First-principles data

Compound; Space group; Theory; Wulff-averaged surface energy [J/m²]; Proportion of the equilibrium particle surface occupied by the dominant facet type [%]; Flatness of the Wulff construction; Degree of elongation of the equilibrium particle shape; Sphericity (Wulff construction); Formation energy of a 5 nm nanoparticle [eV atom⁻¹]
tetragonal AlZn2Zr2; No. 139; r²SCAN; 1.567; 31; 1.11; 1; 0.93; -0.133
monoclinic Zr7N8; No. 12; r2SCAN+rVV10; 1.78; 52.2; 1.05; 1; 0.84; -1.761
tetragonal InZn3La; No. 107; r2SCAN+rVV10; 1.202; 41; 1.06; 1; 0.95; -0.222
tetragonal NdOCl (neodymium oxychloride); No. 129; r2SCAN+rVV10; 0.73; 47; 2.444; 1; 0.82; -3.348